| compound | method | W_sep [J m⁻²] | shortest distance across the interface [Å] | interfacial dipole shift [eV] |
|---|---|---|---|---|
| MgGeP₂(100) grown on ZnO(11-20) | r²SCAN+rVV10 | 1.53 | 1.63 | 0.227 |